At the DD-PBE0 on HSE06 geometries level, B on Mg's site next to interstitial H in MgO (Fm-3m) (charge +1, spin 1/2, about Cs symmetry, nucleus: Mg with 6 O at 2.07 to 2.12 Å, 4.69 Å from the atom with the most spin) (remark: this charge is never the stable one; the isotropic part lacks core polarization) shows an A_iso(²⁵Mg) of -5.97 MHz and an axial component b of the ²⁵Mg hyperfine tensor (A_∥ = A_iso + 2b) of -0.60 MHz.